Computed values

formula; system; functional; remark; baseline mean ICOHP per surviving Al–Al back bond, prior to modification, surface Al that goes on to bond 3 added O [eV]; mean ICOHP of the intact Al–Al back bonds after modification, for surface Al bonded to 3 added O [eV]
Al(100) + 9.4 O/nm² (adsorbed on the bare surface); 1.27 nm² surface cell; r²SCAN+rVV10; "a rebuilt layer, which a real surface needn't reach; from a provisional projection"; -2.20; -1.19